We ran DFT-HSE06 on YPd2Sn2 (space group I4/mmm) (remark: doubtful: it includes the strain energy of another functional's geometry) and found that its enthalpy of formation is -0.82 eV atom⁻¹.
When Au2CdZn (space group P4/mmm) (started as P4/mmm) is calculated with DFT-HSE06 (remark: doubtful: it includes the strain energy of another functional's geometry), the enthalpy of formation is -0.23 eV atom⁻¹.
We ran BEEF-vdW on the lead cadmium tin telluride Pb₂CdSnTe₄ (space group Cccm, No. 66) (remark: doubtful: it includes the strain energy of another functional's geometry) and found that its enthalpy of formation is -0.34 eV atom⁻¹.
When the cerium silver antimonide CeAg₃Sb₂ (space group P3̄m1, No. 164) is calculated with DFT-r2SCAN, the enthalpy of formation is -0.43 eV atom⁻¹.
When Ba3Bi2As4 (space group C2/c) is calculated with DFT-PBEsol, the enthalpy of formation is -0.68 eV atom⁻¹.
We ran BLYP on Hf2V3Rh (space group R-3m) and found that its enthalpy of formation is -0.35 eV atom⁻¹.
We ran SevenNet-l3i5 (machine-learned potential) on Y2CuPtGa4Al8 (space group I4/mmm) and found that its enthalpy of formation is -0.51 eV atom⁻¹.
When the beryllium copper iodide BeCu₂I₄ (space group I4̄2m, No. 121) is calculated with MS0, the enthalpy of formation is -0.43 eV atom⁻¹.